Ra₂CmTaO₆ (Fm3̄m, #225); r2SCAN meta-GGA; opposite-spin valence band edge below the VBM: 1.23 eV; E_CBM(opposite spin) − E_CBM: 0.28 eV